Calculated properties

We ran PET-OMat-S (machine-learned potential) on hexagonal MgSrGe (space group P-6m2) and found that its enthalpy of formation is -0.40 eV per atom.
When tetragonal IrRu2Nb (space group P4/mmm) is calculated with PBEsol, the enthalpy of formation is -0.33 eV per atom.
When tetragonal CuMgO2 (space group P-4m2) is calculated with PBEsol, the enthalpy of formation is -1.52 eV per atom.
When tetragonal HgMg2SSe2 (space group I-4m2) is calculated with PW91 (remark: doubtful: it includes the strain energy of another functional's geometry), the enthalpy of formation is -0.98 eV per atom.